Computed values

rVV10 predicts that the neutral Nb vacancy (V_Nb) (site 1 of 2) in trigonal Nb2WSe2Te4 [P3m1, #156] (36-atom cell, from the pure elements) has an E_form of 1.80 eV.
HSE06 predicts that an In-on-Bi substitution (In_Bi) in tetragonal PtPb3Bi [P4_2/mnm, #136] (1 in 8) has an electronic density of states near the Fermi level (within about 0.4 eV) of 0.355 states/eV per atom.